Task: estimate the r²SCAN result for the (010) surface of Nb3C2 in C2/m.
Answer: work function Φ 3.93 eV